Task: estimate the DFT-r2SCAN result for Sr2ScRhO6 (space group #225).
Answer: second-order elastic constant C11 320 GPa, second-order elastic constant C12 87.8 GPa and second-order elastic constant C44 76.3 GPa

Q: What does r2SCAN+rVV10 give for C11H11ClN2O3 (space group #2)?
A: The second-order elastic constant C45 is 0.8 GPa, the second-order elastic constant C46 is -2.4 GPa and the second-order elastic constant C56 is 1.1 GPa.

Task: estimate the r2SCAN+rVV10 result for C12H18N8O6 (space group P-1).
Answer: second-order elastic constant C24 0.5 GPa, second-order elastic constant C25 -0.6 GPa, second-order elastic constant C26 -5.9 GPa, second-order elastic constant C34 0.5 GPa, second-order elastic constant C35 6.9 GPa and second-order elastic constant C36 -1.0 GPa

Q: What does DFT-r2SCAN give for LaPd5Ge2 (space group #71)?
A: The second-order elastic constant C44 is 29.0 GPa, the second-order elastic constant C55 is 62.4 GPa and the second-order elastic constant C66 is 40.9 GPa.